According to TASK, Zn on Si's site near the interface of amorphous SiO2 on amorphous InGaZnO4 (model 2) (1.9 Å into the amorphous SiO2 from interface 2, at a site bonded to 4 O) (remark: one site in one model; includes a wider rearrangement of the stack; involves a charge at which the stack's own anions bond to each other; not converged with the cell's size; the same calculation in HSE06 missed its lab check) has a 0/-2 trap level above the valence band edge of amorphous InGaZnO4 of 0.61 eV.
At the HISS level, O-deficient site (V_O) with added N close to the a-Al2O3/a-InGaZnO4 interface (d_int = 2.0 Å (in a-Al2O3, from interface #2)) (remark: one site in one model; a metastable level in HSE06; the same calculation in HSE06 missed its lab check) shows a +3/+2 trap level above the valence band edge of amorphous InGaZnO4 of 1.02 eV and a +2/+1 trap level above the valence band edge of amorphous InGaZnO4 of 1.88 eV.